| Crystal | Symmetry | System | Theory | Work function [eV] |
|---|---|---|---|---|
| K<sub>2</sub>PtAs<sub>2</sub>(100) surface | Cmcm | t<sub>film</sub> = 9.5 Å | PBEsol | 2.93 |
| Ba<sub>2</sub>TaAs<sub>3</sub> | - | (100)-oriented film, approximately 13 Å thick, indexed in the ordered unit cell, with Sb on the outermost As sites | optPBE-vdW | 2.93 |